Li2ZrN2 (lithium zirconium nitride) in P-3m1, biaxially strained by +1.6% in the (0001) plane | r²SCAN | electron effective mass: 0.85 m_e
Mg3ZnO4 in Pm-3m, -3% biaxial strain in the (001) plane | PBEsol+D3(BJ) | electron effective mass: 0.29 m_e
B2AsSb in R3m, +3% uniaxial deformation along [0001] | PBEsol | electron effective mass: 0.31 m_e
w-aluminium nitride, biaxially strained by +0.5% in the (10-10) plane | GLLB-SC | electron effective mass: 0.32 m_e